DFT results

SiHCl2* → SiCl2* + H* on Ru(0001) by rev-vdW-DF2 (remark: not checked against measurements) -> reaction energy for separately adsorbed reactants and products -0.15 eV
reaction MoH(Cp)* → Mo(Cp)* + H* on Mo(110) by r2SCAN+rVV10//rev-vdW-DF2 (remark: this method puts whole depositions too far uphill) -> reaction energy for separately adsorbed reactants and products 0.04 eV